First-principles data

| compound | space group | case | method | remark | result |
|---|---|---|---|---|---|
| hexagonal ruthenium oxide RuO3 | P6_322, No. 182 | (11-20) face, film 9.4 angstroms in thickness | r²SCAN | - | density of states N(E) averaged over approximately EF ± 0.2 eV 0.466 states/eV per atom |
| CuGeP2 | I-42d | - | PET-OMAD-S (machine-learned potential) | - | G_VRH 19.91 GPa; VRH-averaged elastic modulus E 55.66 GPa; elastic stiffness coefficient c11 104.0 GPa; elastic stiffness coefficient c12 90.00 GPa; elastic stiffness coefficient c13 79.72 GPa; elastic stiffness coefficient c33 110.9 GPa |
| orthorhombic scandium silicide Sc2Si3 | Fdd2, No. 43 | - | GGA-PBEsol | - | density of states N(E) averaged over approximately EF ± 0.2 eV 0.358 states/eV per atom |
| WMoSi4C6 | P3m1 | Al substituting for Si (site 1 of 4), 1 in 16 | PET-OMAD-S (machine-learned potential) | - | substitution energy 0.83 eV |
| BaIrPtGa2 | P4/nmm | (100) surface, 8.7 Å film | r²SCAN-L | - | density of states N(E) averaged over approximately EF ± 0.2 eV 0.436 states/eV per atom |
| rhombohedral Rh4As4TeSe3 | R3, No. 146 | - | SCAN0 | - | atomic volume 17.6 Å³ per atom |
| rhombohedral MoTi3C3N | R3m, No. 160 | (11-20) face, film 7.6 angstroms in thickness | LDA | doubtful: it includes the strain energy of another functional's geometry | specific surface energy 3.60 J m-2 |
| hexagonal lanthanum zinc silicide LaZnSi | P6_3/mmc, No. 194 | In at the Zn position, sublattice concentration 1/12 | r²SCAN | - | unit cell dimension a 4.230 angstrom; cell parameter along the c axis 17.69 angstrom; average distance from the dopant site to its 3 nearest neighbors 2.579 angstrom; lattice volume change on a per-atom basis 1.078 % |
| tetragonal Ca-Sc-Pt compound CaSc2Pt3 | P4/mmm, No. 123 | Ag at the Pt position (14-fold site), sublattice concentration 1/12 | r²SCAN | doubtful | substitution energy 1.82 eV |
| Au3Ge2 | P-1 | (010) surface, 21.0 Å film | HSE | - | WF 4.50 eV |
| pyrite-type PbO2 | - | Zn at the Pb position, dopant: Zn, 12.5% | r²SCANh | doubtful: the moment doesn't fit the electron count, so bands are partly filled on this k-mesh | net μ_spin per cell 2.25 μB; highest spin moment of any atom 0.278 μB |
| C11b Cr2Al | I4/mmm | Au substituting for Cr, 1 in 18 | r²SCAN | - | substitution energy 0.42 eV |
| VCoSi | R-3m | (11-20) surface, 5.6 Å film | r²SCAN | - | highest spin moment of any atom 2.064 μB |
| trigonal lanthanum zirconium nickel germanide LaZrNi2Ge2 | P-3m1, No. 164 | - | r²SCAN | - | formation energy from the elements -0.81 eV atom⁻¹ |
| orthorhombic Sr-Pd-Sn compound Sr2PdSn3 | Fmmm, No. 69 | - | HSEsol | - | density of states N(E) averaged over approximately EF ± 0.4 eV 0.368 states/eV per atom |
| monoclinic Nb-Al-Co compound Nb12Al13Co | Cm, No. 8 | close dopant pair | BEEF-vdW | doubtful: it includes the strain energy of another functional's geometry | energy of the pair relative to the two isolated defects 0.924 eV |
| tetragonal Hf-Bi compound Hf5Bi4 | I4/m, No. 87 | - | r²SCAN+D3(BJ) | - | formation energy from the elements -0.23 eV atom⁻¹ |
| rutile MoO2 | P42/mnm | (110) surface, 6.9 Å film | r²SCAN | - | theoretical band gap 0.00 eV |
| tetragonal thulium palladium silicide TmPd2Si2 | I4/mmm, No. 139 | (100) face, film 6.1 angstroms in thickness | GGA-PBEsol | - | WF 4.15 eV |
| Co6BPb2 | Fm-3m | - | r²SCAN | - | bulk modulus B0 129 GPa |
| MgZn7O8 | C2 | neutral Zn vacancy (site 4 of 4), 32-atom cell | MS0 | - | net μ_spin per cell 2 μB; highest spin moment of any atom 0.364 μB |
| triclinic Pt4S2Se3Te3 | P1, No. 1 | neutral S interstitial, 24-atom cell, μi = μi(pure element) | PET-OMat-S (machine-learned potential) | doubtful: it includes the strain energy of another functional's geometry | ΔEf 1.70 eV |
| tetragonal InCdZnCuS4 | I-4, No. 82 | - | vdW-DF3-opt1 | - | atomic volume 21.4 Å³ per atom |
| tetragonal Y-Sc-Au-Ag compound YScAuAg | P4mm, No. 99 | (110) face, film 4.9 angstroms in thickness | r²SCAN | - | specific surface energy 1.11 J m-2 |
| rhombohedral ZnCd4Se2Te3 | R3m, No. 160 | - | Stillinger-Weber (force field) | - | elastic stiffness coefficient c44 22.39 GPa; Poisson's ratio (Voigt–Reuss–Hill average) 0.289; longitudinal acoustic velocity (polycrystalline average) 3.753 km/s; S-wave velocity of the polycrystalline material 2.044 km/s; Debye temperature from elastic constants 217.8 K |
| orthorhombic indium aluminum arsenide In2AlAs3 | C222_1, No. 20 | (110) face, film 16.9 angstroms in thickness | r²SCAN | doubtful: it includes the strain energy of another functional's geometry | specific surface energy 0.95 J m-2 |
| Zr2Ir2AlGa3 | Cm | - | r²SCAN | - | theoretical band gap 0.00 eV |
| tetragonal Zr-Ni-Cu compound Zr4NiCu | P4/mcc, No. 124 | (101) face, film 6.0 angstroms in thickness | HISS+SOC | - | WF 3.49 eV |
| Mg2Pt6B | P4/mmm | neutral Pt vacancy (14-fold site), 36-atom cell | GGA-PBEsol | - | density of states N(E) averaged over approximately EF ± 0.4 eV 0.514 states/eV per atom |
| cubic scandium zinc oxide Sc3ZnO | Pm-3m, No. 221 | F at the O position, sublattice concentration 1/7 | GGA-PBEsol | - | density of states N(E) averaged over approximately EF ± 0.4 eV 0.494 states/eV per atom |
| monoclinic Be8Se5O3 | Cm, No. 8 | - | GGA-PBEsol | - | formation energy from the elements -1.28 eV atom⁻¹ |
| rhombohedral magnesium scandium molybdenum oxide MgSc2MoO6 | R3, No. 146 | - | HSE | - | theoretical max. energy gap near EF 2.293 eV; theoretical ε(lowest unoccupied) − ε(highest occupied) 1.444 eV; highest spin moment of any atom 1.627 μB |